Computed values

Q: What does r²SCAN give for a Ga atom (bonded to 4 O at 1.81 to 1.95 Å) in InGaZnO4 in a low-density amorphous state at 5.53 g/cm³ (quenched structure 2, no defects) (remark: such values missed their lab check; a learned potential made the glass)?
A: The C_Q (e²qQ/h) of ⁷¹Ga is 18.4 MHz and the η_Q is 0.52.